Within PBEsol, the Co_Zn defect in chalcopyrite ZnSiAs2 (1-in-8 replacement) is found to have a total spin moment m_s of the cell of 2.927 Bohr magnetons and a maximum local spin moment of 1.809 Bohr magnetons.

The As_Se defect (5-fold site) in MnSe (Amm2) (1-in-12 replacement) was studied in TM (remark: doubtful: the moment doesn't fit the electron count, so bands are partly filled on this k-mesh), where its total spin moment m_s of the cell equals 0.878 Bohr magnetons and its maximum local spin moment equals 4.125 Bohr magnetons.

The Cr_Al defect in 413 MAX phase Ti4AlN3 (dopant: Cr, 25%) was studied in rev-vdW-DF2+U, where its total spin moment m_s of the cell equals 3.038 Bohr magnetons and its maximum local spin moment equals 3.770 Bohr magnetons.

The neutral Vac_Al defect (10-fold site) in LaFe4Al8 (I4/mmm) (26 atoms/cell) was studied in HSE06 (remark: doubtful), where its total spin moment m_s of the cell equals 19.91 Bohr magnetons.